When Fe substituting for Zr in cubic Zr3N4 (1 in every 12 substituted) is calculated with r2SCAN meta-GGA (remark: doubtful: the moment doesn't fit the electron count, so bands are partly filled on this k-mesh), the net spin magnetisation per cell is 4.146 μB and the maximum spin magnetic moment on a single atom is 3.314 μB.
When Ga substituting for Zn (site 2 of 2) in CdHgZnTe3 [P3m1, trigonal] (1 in every 8 substituted) is calculated with GGA-PBEsol (remark: doubtful: the moment doesn't fit the electron count, so bands are partly filled on this k-mesh), the net spin magnetisation per cell is 0.556 μB and the maximum spin magnetic moment on a single atom is 0.116 μB.
When a neutral Rb monovacancy in Rb2PdCl3I [Amm2, orthorhombic] (28-atom supercell) is calculated with GGA-PBEsol, the net spin magnetisation per cell is 1 μB and the maximum spin magnetic moment on a single atom is 0.194 μB.
When Si substituting for P in Na3InP2O8 [C2/m] (1 in 8) is calculated with r²SCAN+D3(BJ)-ATM, the net spin magnetisation per cell is 1 μB and the maximum spin magnetic moment on a single atom is 0.583 μB.